Calculated properties

1. MgAuBiTe₃ in P2₁/m, (110) surface, 7.8 Å slab: PBEsol theoretical smallest direct gap 1.140 eV
2. Ag₂CuSnSe₄ in I4̄, (100) surface, 5.9 Å slab: r2SCAN mean distance to the nearest neighbour 2.460 Å, distance between the film's outermost nuclei 6.159 Å, shortest distance between two atoms 2.368 Å
3. SnIrPtO6 in Cm: TASK largest spin moment on one atom 0.674 μB
4. TaPdZn2 in P4/mmm, (110) surface, 4.1 Å film: PBEsol (remark: doubtful: the k-mesh, or the interpolation on it, may be too coarse) work function 4.40 eV